Simulation summary

Within HSE12s, a gallium-for-zinc substitution (Ga$_{\mathrm{Zn}}$) (site 2 of 5) in Zn$_7$CuBa$_2$ (space group P$\bar{4}$m2, tetragonal) (doped with 7.14% gallium) is found to have a DOS near E$_F$ (about ±0.4 eV) of 0.507 states/eV per atom.
Within DFT (LDA), the (110) facet of Ni$_4$Pt (space group I4/m, tetragonal) (8.0 Å thick film) is found to have a work function Φ of 4.80 eV.
A silver-for-platinum substitution (Ag$_{\mathrm{Pt}}$) in AlPtMnTi (space group F$\bar{4}$3m, cubic) (on 1 of 8 sublattice sites) was studied in PBEsol+DMFT, where its largest long-lived d-shell local moment in the paramagnetic state equals 0.288 μ_B and its instantaneous d-shell moment (maximum over sites) equals 1.803 μ_B.
Within hybrid DFT (HSE06), IrNbSr (space group P4/nmm, tetragonal) (remark: doubtful: it includes the strain energy of another functional's geometry) is found to have a formation energy from the elements of -0.37 eV atom⁻¹.